Q: What does DFT-HSE06 give for Li8Pb3 (R-3m) (r2SCAN structure)?
A: The product of bulk resistivity and electron mean free path for current along a, with constant mean free path is 20.1 ×10⁻¹⁶ Ω m², the resistivity–mean free path product for transport along c, constant-λ approximation is 49.1 ×10⁻¹⁶ Ω m² and the constant-mean-free-path ρλ (harmonic mean over the three principal axes) is 25.0 ×10⁻¹⁶ Ω m².

Task: estimate the DFT-HSE06 result for beta1-NiZn (DFT-r2SCAN optimised crystal structure).
Answer: product of bulk resistivity and electron mean free path for current along a, with constant mean free path 13.9 ×10⁻¹⁶ Ω m², resistivity–mean free path product for transport along c, constant-λ approximation 6.26 ×10⁻¹⁶ Ω m² and constant-mean-free-path ρλ (harmonic mean over the three principal axes) 9.87 ×10⁻¹⁶ Ω m²

Q: What does DFT-r2SCAN give for BaNi2Si2 (Cmcm) (after r2SCAN structural relaxation, unit cell with b < a < c)?
A: The product of bulk resistivity and electron mean free path for current along a, with constant mean free path is 26.8 ×10⁻¹⁶ Ω m², the b-axis ρ₀λ figure of merit in the constant-mean-free-path approximation is 23.2 ×10⁻¹⁶ Ω m², the resistivity–mean free path product for transport along c, constant-λ approximation is 23.1 ×10⁻¹⁶ Ω m² and the constant-mean-free-path ρλ (harmonic mean over the three principal axes) is 24.3 ×10⁻¹⁶ Ω m².

Q: What does DFT-HSE06 give for Pd5CdAs (P4/mmm) (DFT-r2SCAN optimised crystal structure)?
A: The product of bulk resistivity and electron mean free path for current along a, with constant mean free path is 17.1 ×10⁻¹⁶ Ω m², the resistivity–mean free path product for transport along c, constant-λ approximation is 13.9 ×10⁻¹⁶ Ω m² and the constant-mean-free-path ρλ (harmonic mean over the three principal axes) is 15.9 ×10⁻¹⁶ Ω m².